DFT results

We ran PBEsol on HSE06 geometries on interstitial N in zinc-blende GaAs (space group F-43m) (charge 0, spin 1/2, about C2v symmetry, nucleus: As with 1 N at 1.78 Å and 2 Ga at 2.41 Å, with the most spin) (remark: the isotropic part lacks core polarization; in a test radical the isotropic part was over 25% off the all-electron value) and found that its isotropic ⁷⁵As hyperfine coupling a is 43.4 MHz and its axial ⁷⁵As hyperfine coupling b (A∥ = a + 2b) is 198 MHz.